DFT results

WC run on W2SnMoS6Se2, two-dimensional structure (remark: doubtful: it includes the strain energy of another functional's geometry) finished: ΔE_mix vs. isostructural 2D WMoS3Se and 2D WSnS3Se = 125.3 meV atom⁻¹